DFT results

formula	symmetry	case	functional	remark	result	observed
Zr2Ti2NbN5	Immm	at 16 GPa	PBEsol	-	maximum first-shell bond length around titanium 2.168 angstrom; ΔV/V_0 -4.893 %	-
LiLaVAs2	Pmmm	spins alternating (010) planes	WC	-	N(E) within ~0.4 eV of E_F 0.423 states/eV per atom; max. atomic spin moment m_s 2.280 μ_B	-
Sn2Ge3Si7	#8	+3% axial strain along [001] at fixed cross-section	r2SCAN	-	N(E) within ~0.4 eV of E_F 0.163 states/eV per atom; total energy per atom referenced to zero strain 9.980 meV atom⁻¹; uniaxial stress (tension positive) 4.631 GPa	-
TiMoN2	P3m1	-1% biaxial strain in the (0001) plane	PBE	-	total magnetic moment per atom 0.04 μB/atom	-
CsCl-type LiAg	#221	+2% axial strain along [110] at fixed cross-section	r2SCAN+D4	-	N(E) within ~0.2 eV of E_F 0.275 states/eV per atom; total energy per atom referenced to zero strain 1.502 meV atom⁻¹; uniaxial stress (tension positive) 1.569 GPa	-
ordered Ga0.5Al0.5N	#156	external pressure of 2.5 GPa	HSE06@PBE	-	calculated bandgap energy 4.21 eV	-
Nb3W2Mo	#156	ε_[11-20] = +0.8%, uniaxial	revPBE	-	N(E) within ~0.2 eV of E_F 0.656 states/eV per atom	-
ordered Ta0.5Nb0.5N	#187	-	RPBE	-	N(E) within ~0.2 eV of E_F 0.193 states/eV per atom; Fermi-surface average of v_F 4.270 10⁵ m/s	-
Sr3Ti2SnO9	#123	-	HSE06	-	calculated direct band gap 3.674 eV	-
Y2Re4SiGeC2	#38	+0.8% (001) biaxial strain	PBE	-	volume per atom 16.1 Å³ per atom	-
HfZrGe2O8	#21	-	r2SCAN	doubtful: it includes the strain energy of another functional's geometry	formation energy from the elements -2.72 eV/atom	-
CaCd9Co2	#191	-	LDA	-	total magnetic moment per atom 0.13 μB/atom	-
HfSnO4	Cmmm	-	LDA	-	static relative permittivity 16.3	-
Zn2SO	#8	strained +1.5% in shear between [001] and [100]	WC	-	CBM effective mass 0.16 m_0	-
Cd2Hg2SeTe3	#6	-	Stillinger-Weber (force field)	-	volume per atom 32.3 Å³ per atom	-
ordered W0.5Mo0.5S2	#187	-1.5% (0001) biaxial strain	PBE+D3(BJ)	-	hole effective mass (harmonic mean over directions) 0.741 m_0; total energy per atom referenced to zero strain 7.660 meV atom⁻¹; average in-plane stress (tensile positive) -4.651 GPa	-
CoVAsP	P3m1	at 1.5 GPa	PBEsol	-	N(E) within ~0.2 eV of E_F 0.675 states/eV per atom; Fermi-surface average of v_F 3.092 10⁵ m/s	-
WO3	Pm-3m	+3% uniaxial strain along [111], other dimensions held	PBE	-	average nearest-neighbor distance 1.931 angstrom; minimum distance from O to its nearest neighbors 1.931 angstrom; maximum first-shell bond length around oxygen 1.931 angstrom	-
GeBiSbTe4	-	2D slab, uniaxial ε = +3% along the shortest lattice translation	r2SCAN	-	calculated bandgap energy 0.43 eV	-
TaW3Mo2	#38	-	PBEsol	-	N(E) within ~0.2 eV of E_F 0.440 states/eV per atom	-
NaBiZr2O6	Amm2	-	MACE-MPA-0 (machine-learned potential)	without LO-TO splitting	highest Γ-point phonon frequency 763 cm⁻¹	-
MnFeNi2	#123	-	MACE-MPA-0 (machine-learned potential)	not the ground state	volume per atom 11.6 Å³ per atom	-
L10 PtPd	#123	-	PET-OMAD-S (machine-learned potential)	-	incompressibility 238 GPa	-
zinc-blende ScN	F-43m	-	PBEsol	-	mass density 3.437 g/cm3; average nearest-neighbor distance 2.099 angstrom; cell length a 4.848 angstrom; minimum Sc–neighbor distance d_min 2.099 angstrom	ScN (phase not stated): density = 4.21 g/cm³ (theoretical density, cubic)